1. Ti6InGa (Cmmm): r2SCAN volumetric mass density 5.66 g/cc, signed distance to the hull of all other phases (positive above) 23 meV per atom, energy of cohesion 4.42 eV per atom, density of states at the Fermi level 0.62 per eV per atom
2. Re3CoSi4 (R3), (10-14) surface, no spin: r2SCAN γ_surf 2.49 J m-2
3. TaCoSi (F-43m): r2SCAN mean atomic volume 14.6 Å³/atom
4. AuHg2(11-22) surface (P6_3/mmc): r²SCAN+rVV10 (remark: perhaps lowered by a distortion) γ_surf 0.47 J m-2
5. ordered In1.5Ga0.5O3 (R3): the study of doping limits (r²SCAN, against HSE06's band edges) p-type pinning level E_pin − E_VBM 1.23 eV, n-type dopability limit below the conduction-band minimum (CBM) -1.59 eV
6. ZnAl2SiN4 (Pmn2_1): HSE06 calculated lowest direct bandgap 5.36 eV, volumetric mass density 4.08 g/cc, signed distance to the hull of all other phases (positive above) -5 meV per atom
7. TlNb3O8 (P2_1/m): r2SCAN magnetization M 0.00 μB/atom
8. RbLiHfO3 (C2/c): r2SCAN volumetric mass density 5.89 g/cc, signed distance to the hull of all other phases (positive above) 57 meV per atom, energy of cohesion 5.66 eV per atom
9. Tl31Ga(P2O7)8 (P3), NSP calculation: r2SCAN volumetric mass density 7.41 g/cc, energy of cohesion 4.49 eV per atom
10. HfTaC2 (R-3m), neutral carbon-site vacancy: r2SCAN vacancy-induced change in total magnetic moment 0.00 μB
11. MgZn4TeO8 (P4_32_12), lithium replacing zinc: derived from HSE06, and from the study of a defect (r²SCAN, against HSE06's band edges, with one trapped carrier's self-interaction removed) distance from the dopant's acceptor transition level to the nearer of the VBM and CBM 1.08 eV
12. HfTa2Co2CuInSnGe(0001) surface (P3m1), NSP calculation: r2SCAN (remark: may be polar) γ_surf 1.97 J m-2